{"formula": "zinc-blende boron phosphide", "case": "(001) biaxial strain, ε = +1.2%", "xc": "PBEsol+D3(BJ)", "hole mass (harmonic mean over directions) [m_e]": 0.268, "energy relative to the unstrained cell [meV/atom]": 3.865, "mean in-plane stress, positive in tension [GPa]": 4.597}